Computed values

PBEsol gives Sn₄Hg₂S₃Te₃ (No. 6) (pressure: 1 GPa) a computed band-gap energy of 0.31 eV. GW (G0W0 from r2SCAN) gives Mo2VReTe8 (Imm2) a computed band-gap energy of 0.85 eV. PBEsol predicts that Zn3HgSe4 (Pmm2) (Pmm2 order) has a computed band-gap energy of 0.45 eV. HSE06 gives ScZrTaO₆ (No. 102) (pressure: 15 GPa) a computed band-gap energy of 4.81 eV.